Computed values

Within HSE06, interstitial H near the interface of SiO2 on GaN(1-100) (0.1 Å into the amorphous SiO2 from interface 1, bonded to 1 O at charge +1, bonded to 1 Si at charge -1) (remark: one site in one model; a metastable level; the H stays a proton, with its electrons on the stack's own atoms; this method missed its lab check) is found to have a (0/-1) charge transition level above the VBM of GaN of 2.47 eV, an E_CBM(GaN) − ε(0/-1) of 0.74 eV, an Et − Ev (0/-1), a-SiO2 of 3.36 eV and a (0/-1) charge transition level below the CBM of amorphous SiO2 of 4.11 eV.